{"formula": "gallium mononitride (GaN)", "sg": "P63mc", "case": "knocked-on gallium atom, wurtzite structure, bonded to 4 N, 192-atom cell at 0 K, kicked along [-0.7 1 -0.3 0.12], 50° from pointing at a bonded neighbour, on a line that passes 0.8 Å from the Ga atom 3.1 Å ahead, one trajectory after a recoil of 35.7 eV", "xc": "r2SCAN molecular dynamics", "number of gallium vacancies remaining": 1, "number of nitrogen vacancies remaining": 0.00, "number of surviving interstitials, off-site atoms and antisites": 2, "number of atoms that replaced another atom of the same element": 0.00, "final PKA distance d_final from its starting site [Å]": 3.9}
{"formula": "indium gallium zinc oxide (InGaZnO4)", "case": "knocked-on oxygen atom, layered, Ga/Zn-ordered structure, axes b < a < c, bonded to 2 Ga and 2 Zn, 182-atom cell at 0 K, kicked along [0.08 1 0.03], 40° from pointing at a bonded neighbour, on a line that passes 0.6 Å from the O atom 3.2 Å ahead, one trajectory after a recoil of 17.2 eV", "xc": "r2SCAN molecular dynamics", "number of gallium vacancies remaining": 0.00, "number of indium vacancies remaining": 0.00, "number of oxygen vacancies remaining": 1, "number of zinc vacancies remaining": 0.00, "number of surviving interstitials, off-site atoms and antisites": 2, "number of atoms that replaced another atom of the same element": 0.00}